Simulation summary

Compound	Space group	Functional	Remark	Result
rhombohedral Hf3Si4C7	R3m, No. 160	PBEsol	-	formation energy per atom -0.1 eV atom⁻¹
monoclinic Mn4SSe3	Cm, No. 8	PBEsol	not the ground state	magnetization M 2.4 Bohr magnetons per atom
monoclinic SrGeN2O8	C2/m, No. 12	PBEsol	-	mean atomic volume 11 Å³ per atom
cubic perovskite BaNbO3	Pm-3m	MACE-MPA-0 (machine-learned potential)	-	formation energy per atom -2.9 eV atom⁻¹